DFT results

## LiLaIn6 (P4/mmm), neutral La-on-Li antisite, 32-atom cell, from the pure elements
DFT-PBEsol results
formation energy E_f: -1.13 eV

## ReMo2WS8 (Pmm2), neutral native tungsten interstitial, 24-atom cell, μi = μi(pure element)
PBE+D3(BJ) results
remark: doubtful: the reference from which the result counts may be unsound
formation energy E_f: 3.42 eV

## Be12Ta (C2/m), neutral Be vacancy (12-fold site), 26-atom cell, Be-rich
DFT-PBEsol results
formation energy E_f: 1.65 eV

## Mo (Im-3m), neutral N interstitial, 32-atom cell, from the pure elements
r2SCAN+rVV10 results
formation energy E_f: 0.51 eV

## Ni2CoS4 (I41/amd), neutral vacant sulfur site, 28-atom cell, μi = μi(pure element)
DFT-PBEsol results
formation energy E_f: 2.25 eV

## InGaCu2O4 (P-3m1), neutral vacant gallium site, 32-atom cell, μi = μi(pure element)
PW91 results
remark: doubtful: it includes the strain energy of another functional's geometry
formation energy E_f: 6.30 eV

## alpha-Ga, neutral monovacancy, 32-atom cell, μi = μi(pure element)
SevenNet-0 (machine-learned potential) results
remark: doubtful: it relaxed to a cell whose proportions differ from the given one's by over 8%
formation energy E_f: 0.35 eV

## CuAu-type In0.5Ga0.5As, neutral indium-on-gallium antisite, 32-atom cell, μi = μi(pure element)
DFT-PBEsol results
formation energy E_f: 0.18 eV